wurtzite GaN in P63mc, Sc on Ga's site next to interstitial Be, charge +2, Cs symmetry, local vibrational mode: the highest of 7, mainly a stretch of N-Be
functional: r2SCAN meta-GGA
KE(defect Be)/KE(mode): 0.67
fraction of the mode's kinetic energy on one N atom 1.63 Å from the defect Be atom: 0.26
angle between the c axis and the displacement of the defect Be atom: 90 degrees

(101̄0) surface of AlN with one OH group bound to each outermost aluminum atom and one hydrogen atom to each outermost nitrogen atom, In atom (in C2H6In; bonded to 2 C, and to 2 O of the surface) of the adsorbed product of the step O-H* + InMe3 → O-InMe2* + CH4, θ = 1.08 nm⁻²
functional: r2SCAN on r2SCAN+rVV10 geometries
remark: the surface is metastable, as it has a lower form; the product may have lower forms
Bader effective charge of indium in the ground state: 1.43 e
In Bader charge (core-hole state, incl. hole charge): 1.84 e
increase in the adsorbate's Bader electron population with the core hole (an overestimate of the charge transfer): 0.20

α-Al₂O₃(0001) (hydroxylated, bridging OH: 15.3 nm⁻²), band of the symmetric C-H stretch of CH2 bonded to two C (one mode per cell) at the reacting site after the step O-H* + Si(nPr)Cl3 → O-Si(nPr)Cl2* + HCl, slab model with a cell area of 1.4 nm²
functional: r2SCAN+rVV10
remark: the product may have lower forms
d_avg of the bonds involved in the stretching mode: 1.095 Å
bond-parallel Cartesian force constant k∥ between the two bonded atoms: 29.2 eV/Å²

WC in P6̄m2, tantalum impurity atoms dissolved, chemical potentials bounded by the elemental phases or spontaneous vacancy formation, competing compounds not considered
functional: RPBE on r2SCAN geometries
remark: not checked against measurements; this route is in doubt
activation energy for interstitial diffusion at equilibrium under W-rich conditions, referenced to the most stable site: 14.74 eV
activation energy for interstitial diffusion at equilibrium under C-rich conditions, referenced to the most stable site: 15.15 eV

C on N's site with added H near the interface of Al2O3 on GaN(0001), 4.1 Å into the GaN from interface 1, the Ga face, (0001), of GaN against Al2O3
functional: r2SCAN meta-GGA
remark: one site in one model; shallow levels aren't counted
stable charge state for EF from EV to EC in GaN: 0.00 e

a-In–Ga–Zn–O with cation ratio In:Ga:Zn = 2:1:2, O atom (bonded to 4 Zn at 1.94 to 2.02 Å), melt-quench model no. 5, without defects
functional: r2SCAN meta-GGA
remark: such values missed their lab check; a learned potential made the glass
¹⁷O quadrupolar coupling constant C_Q: -1.98 MHz
η (EFG): 0.52

Pt(001) top electrode / P4mm PbTiO₃(001) / SrO-terminated SrRuO₃(001) bottom electrode stack under short-circuit conditions, 17 cation planes thick, ending in TiO2, cubic perovskite SrRuO3 and fcc Pt strained to fit the film, abrupt single-domain model, polarized away from the top interface, reached by spontaneous reversal from the opposite polarity, at the interface that the polarization points away from
functional: r2SCAN+rVV10
remark: not checked against measurements; the film reconstructed here
number of contacts per unit area between film O and electrode Pt atoms: 13.3 per nm²
shortest distance from a film oxygen atom to an electrode platinum atom: 2.09 Å
average O(film)–Pt(electrode) contact distance: 2.09 Å
number of contacts per unit area between film Ti and electrode Pt atoms: 26.6 per nm²
shortest distance from a film titanium atom to an electrode platinum atom: 3.01 Å
average Ti(film)–Pt(electrode) contact distance: 3.01 Å

amorphous Ga-Zn-O with Ga:Zn = 1:5, Zn atom (bonded to 4 O; to 5 O without the defect; 3.94 Å from the defect) at an O vacancy holding one H (charge +1; as H on metal; the missing O was bonded to 2 Ga and 1 Zn; nearest metals Ga at 1.7 Å, Zn at 2.0 Å, Ga at 2.9 Å, Zn at 3.1 Å and Ga at 3.4 Å)
functional: r2SCAN meta-GGA
remark: such values missed their lab check; a learned potential made the glass
⁶⁷Zn quadrupolar coupling constant C_Q: -23.2 MHz
η (EFG): 0.81

TaCl₅ on hydroxylated β-Ga₂O₃(010) with 5.8 nm⁻² terminal and 5.8 nm⁻² bridging OH, molecularly adsorbed at 0.73 per nm²
functional: r2SCAN+rVV10
remark: a bond of the surface opens
slab deformation energy: 2.77 eV
E_def(adsorbate): 1.46 eV
interaction energy of the deformed adsorbate and surface: -6.48 eV
non-local van der Waals contribution to the adsorption energy: -0.54 eV
change in zero-point energy upon adsorption: 0.02 eV
maximum adsorbate vibrational wavenumber (harmonic approximation): 380 cm^-1

Ti₂AlN in P6₃/mmc, Au diffusing by the vacancy mechanism, replacing aluminum, with an aluminum-site vacancy as its partner
functional: r2SCAN meta-GGA
m_Au at the TS: 0 μ_B
defect relaxation volume in the saddle-point configuration: 3.5 Å3
d_min(Au-Al) at the TS: 2.76 Å
d_min(Au-Ti) at the TS: 2.88 Å

gaseous GaCl3(CO), name: carbonyltrichlorogallium
functional: binary-encounter-Bethe (BEB) theory on G0W0 levels//ωB97X-D3(BJ)
remark: not checked against measurements
electron collisional ionisation rate coefficient in a Maxwellian plasma with kT_e = 2 eV: 2.3e-16 m³/s
electron collisional ionisation rate coefficient in a Maxwellian plasma with kT_e = 3 eV: 2.4e-15 m³/s
electron collisional ionisation rate coefficient in a Maxwellian plasma with kT_e = 5 eV: 1.8e-14 m³/s
electron collisional ionisation rate coefficient in a Maxwellian plasma with kT_e = 10 eV: 1e-13 m³/s

polar orthorhombic HfO₂ (space group 29) with cation-site Nd at 6.25% and compensating O vacancies on 1.56% of the O sublattice, on a (111) polar-phase template at 0% epitaxial strain, in its own energetically favored orientation, one Hf₃₀Nd₂O₆₃ quasirandom configuration
functional: r2SCAN+rVV10
Nd effective coordination number: 6.5
average bond length of Nd: 2.345 Å
Hf effective coordination number: 6.7
average bond length of Hf: 2.130 Å
O effective coordination number: 3.3
average bond length of O: 2.134 Å

the aqueous oxidation of the Si-Ge bond of Si(GeH3)2(OH)-GeH3 (a cluster model of SiGe) by peracetic acid with HF, 3 further explicit waters, etchant at 1 mol/L, its parts already together, multistep oxidation
functional: r2SCAN-D4/SMD//B3LYP-D4
remark: this method missed its lab check
complexation free energy at 25 °C (reactant complex minus separated reactants): 14.9 kJ mol⁻¹
ΔG‡(TS1) vs. separated reactants (Si–O formation + H transfer, 25 °C): 65.5 kJ mol⁻¹
G_rel of the intermediate (adduct, 25 °C, separated reactants as reference): 54.8 kJ mol⁻¹
ΔG(TS2) vs. separated reactants, Ge–O bond forming, Si–Ge and O–O bonds breaking, 2 H transfers, T = 25 °C: 45.4 kJ mol⁻¹
ΔGPC relative to isolated reactants (T = 25 °C): -419.9 kJ mol⁻¹

gaseous IrI2, name: iridium diiodide
functional: G0W0@ωB97X-D3(BJ)//ωB97X-D3(BJ)
remark: not checked against measurements
IE of occupied level 7, numbered from the top with degenerate levels merged: 10.8 eV
IE of occupied level 8, numbered from the top with degenerate levels merged: 10.8 eV
IE of occupied level 9, numbered from the top with degenerate levels merged: 11.1 eV
IE of occupied level 10, numbered from the top with degenerate levels merged: 11.8 eV
IE of occupied level 11, numbered from the top with degenerate levels merged: 12.8 eV
IE of occupied level 12, numbered from the top with degenerate levels merged: 13.2 eV

amorphous In-Zn-O with In:Zn = 1:2, O atom (bonded to 2 In and 2 Zn; 3.13 Å from the defect) at an O vacancy with one H 2.4 Å away (charge -1; as H on metal; the missing O was bonded to 2 In and 2 Zn; the metals nearest to the vacant site are In at 1.8 Å, Zn at 2.2 Å, In at 2.4 Å, Zn at 2.4 Å and Zn at 3.5 Å)
functional: r2SCAN meta-GGA
remark: not checked against measurements; a learned potential made the glass; it may ionize in a larger cell; metals trap two of the electrons, and in HSE06 such forms are almost never as stable as charge +1; without the cell's charged background, about 0.2 eV higher per unit of positive charge; with the core hole its sign may differ
O 1s binding energy shift without final-state effects, relative to the O average in the defect-free film: 0.19 eV
O 1s binding energy shift without final-state effects, relative to the same atom in the absence of the defect: -0.14 eV

reaction Hf(CH3)(Cp)* → Hf(Cp)* + CH3* on Hf/N-terminated HfN(100)
functional: optB88-vdW//rev-vdW-DF2
remark: this method puts whole depositions too far uphill
reaction energy relative to isolated adsorbed species, without coadsorbate interactions: 0.73 eV